Simulation summary

LuAlO3 (space group C2/m)
functional: MACE-MPA-0+D3(BJ) (machine-learned potential)
volume: 11 Å³/atom

ScN (space group P63/mmc)
functional: GGA-PBEsol
calculated band gap: 0.3 eV
experiment: ScN (Fm-3m): band gap = 0.9 eV

In3Te2S (space group P-3m1), (0001) biaxial strain, ε∥ = +1.5%, ε⊥ = 0
functional: WC
density of states within about 0.2 eV of the Fermi level: 0.448 states/eV per atom

OsCu3 (space group P4/mmm)
functional: GGA-PBE
volume: 13 Å³/atom

Hf2ZrVSe8 (space group P-3m1), +1% equibiaxial strain in (0001)
functional: PBE+D3(BJ)
lattice constant a: 3.686 Å
lattice constant c: 23.70 Å
density: 6.734 g/cm³
mean distance to the nearest neighbour: 2.638 Å
shortest distance from Se to its first shell of neighbours: 2.551 Å
longest distance from Se to its first shell of neighbours: 2.675 Å

Ge3SeTe2 (space group C2/m), under 1 GPa pressure
functional: GGA-PBEsol
volume: 24 Å³/atom

TiNbCo4 (space group R-3m)
functional: GGA-PBEsol
volume: 12 Å³/atom

rock-salt TiN (space group Fm-3m)
functional: LDA
density of states within about 0.2 eV of the Fermi level: 0.388 states/eV per atom
mean Fermi velocity: 7.545 10⁵ m/s

NbTiMoN3 (space group Amm2), -0.8% equibiaxial strain in (001)
functional: LAK
density of states within about 0.2 eV of the Fermi level: 0.092 states/eV per atom

PtAl2 (space group P4/mmm)
functional: revPBE
elastic constant C33: 165.7 GPa
elastic constant C44: 54.35 GPa

RuMoN2 (space group P-3m1)
functional: PBE+SOC
density of states within about 0.2 eV of the Fermi level: 0.850 states/eV per atom

CuInO2 (space group P-6m2)
functional: GGA-PBEsol
remark: doubtful
density of states within about 0.2 eV of the Fermi level: 0.468 states/eV per atom

tetragonal Nb4N3, +1.2% [110]/[001] shear strain
functional: GGA-PBE
density of states within about 0.2 eV of the Fermi level: 0.406 states/eV per atom
energy relative to the unstrained cell: 0.523 meV/atom
shear stress: 1.164 GPa

Li2FeCoP2 (space group P-4m2)
functional: GGA-PBE
density of states within about 0.2 eV of the Fermi level: 0.239 states/eV per atom

SrZnSeTe (space group R3m)
functional: GGA-PBE
calculated smallest direct gap: 1.260 eV

Zn2AsBr (space group P2)
functional: PBE+D3(BJ)
formation energy: -0.4 eV/atom

IrRh2 (space group P-3m1), -0.8% equibiaxial strain in (0001)
functional: PW91
calculated band gap: 0.0 eV

AuScSe2 (space group P3m1)
functional: GGA-PBE
remark: doubtful: it relaxed to a cell whose proportions differ from the given one's by over 8%
volume: 28 Å³/atom

ScSi3 (space group Pm-3m), same cell size and shape as ScGa3
functional: LDA
shear modulus (Hill average): 35.89 GPa
Young's modulus (Hill average): 92.42 GPa
elastic constant C11: 105.7 GPa
elastic constant C12: 55.79 GPa
elastic constant C44: 45.79 GPa
Poisson's ratio (Hill average): 0.287

ordered Hf0.25Zr0.25Ti0.5Si (space group Pmmm)
functional: PET-MAD-S 1.6 (machine-learned potential)
lowest optical phonon at the zone centre (negative if imaginary): -56.16 cm⁻¹

ordered Hf0.25Zr0.5Ti0.25O2 (space group I-4), (110) biaxial strain, ε∥ = +1.5%, ε⊥ = 0
functional: GGA-PBE
energy relative to the unstrained cell: 4.873 meV/atom
mean in-plane stress, positive in tension: 4.815 GPa

MgNi3C2 (space group P6422)
functional: GGA-PBE
volume: 10 Å³/atom

1T-SnSe2 (space group P-3m1), +2% uniaxial strain along [1-100], other dimensions held
functional: rev-vdW-DF2
lowest optical phonon at the zone centre (negative if imaginary): 118.4 cm⁻¹

ordered Ge0.125Si0.875 (space group Amm2), -0.5% equibiaxial strain in (100)
functional: optB86b-vdW
hole mass (harmonic mean over directions): 0.213 m_e